Computed values

When Cr3Si-type Ti<sub>3</sub>Pt is calculated with optPBE-vdW, the density of states within about 0.4 eV of the Fermi level is 1.271 states/eV per atom. We ran BEEF-vdW on trigonal V<sub>3</sub>MnGa<sub>2</sub>C<sub>2</sub> in P3m1 and found that its density of states within about 0.4 eV of the Fermi level is 0.639 states/eV per atom, its spin polarisation near the Fermi level is 5.52 % and its largest spin moment on one atom is 1.753 μB. We ran LDA on ZrTaAlC in Imm2 and found that its density of states within about 0.4 eV of the Fermi level is 0.334 states/eV per atom. We ran PBEsol on La4PSe3 in I4/mmm and found that its density of states within about 0.4 eV of the Fermi level is 0.506 states/eV per atom, its shear modulus (Hill average) is 40.60 GPa, its Young's modulus (Hill average) is 103.8 GPa, its elastic constant C11 is 195.9 GPa, its elastic constant C12 is 20.03 GPa and its elastic constant C13 is 20.30 GPa. When tetragonal YScNb<sub>2</sub>Ge<sub>2</sub> in P4mm is calculated with PBEsol, the density of states within about 0.4 eV of the Fermi level is 0.808 states/eV per atom. We ran r2SCAN+D3(BJ) on vanadium at the zirconium position in monoclinic ZrTiSe<sub>4</sub> in P2/m (1 out of 4) and found that its density of states within about 0.4 eV of the Fermi level is 0.250 states/eV per atom, its spin polarisation near the Fermi level is 42.08 %, its net spin moment of the cell is 1.449 μB and its largest spin moment on one atom is 1.528 μB. When Mg<sub>Sc</sub> (14-fold site) in tetragonal Sc<sub>3</sub>VRu<sub>4</sub> in P4/mmm (1 out of 12) is calculated with HSE06, the density of states within about 0.4 eV of the Fermi level is 0.373 states/eV per atom. We ran r2SCAN+SOC on hexagonal Ca<sub>5</sub>Sb<sub>3</sub> in P6<sub>3</sub>/mcm and found that its density of states within about 0.4 eV of the Fermi level is 0.263 states/eV per atom. We ran r2SCAN on neutral H<sub>i</sub> in orthorhombic Zr<sub>2</sub>TiN in Immm (36 atoms per supercell) and found that its density of states within about 0.4 eV of the Fermi level is 0.660 states/eV per atom. We ran r2SCAN-L on MoMnIr2 in P4/mmm (remark: doubtful) and found that its density of states within about 0.4 eV of the Fermi level is 0.651 states/eV per atom, its spin polarisation near the Fermi level is -12.13 % and its largest spin moment on one atom is 2.153 μB. When monoclinic YGe in C2/c is calculated with HISS, the density of states within about 0.4 eV of the Fermi level is 0.490 states/eV per atom. We ran vdW-DF3-opt1 on tetragonal ScPt<sub>5</sub>Sb in P4/mmm (remark: doubtful: the average over energy may be far from the value at the Fermi level itself, and can even change the other way) and found that its density of states within about 0.4 eV of the Fermi level is 0.261 states/eV per atom.